{"compound": "gaseous AuS⁻", "system": "singlet, anion of: gold monosulfide", "method": "ωB97X-D3(BJ)", "r(Au-S) [Å]": 2.205}